Computed values

| Crystal | System | Method | Remark | ¹¹⁹Sn isotropic hyperfine parameter [MHz] | Anisotropic ¹¹⁹Sn hyperfine coupling constant b (A∥ = a + 2b) [MHz] |
|---|---|---|---|---|---|
| cassiterite (tin dioxide) | Mn_Sn, charge -1, spin 2, about C2h symmetry, nucleus: Sn with 6 O at 2.06 to 2.10 Å, 3.66 Å from the atom with the most spin, mean of 2 alike | r²SCAN on HSE06 geometries | the isotropic part lacks core polarization | -26.1 | -0.80 |